{"formula": "CuNi4Al5", "sg": "P4/mmm", "xc": "DFT (LDA)", "volume [Å³/atom]": 11.6}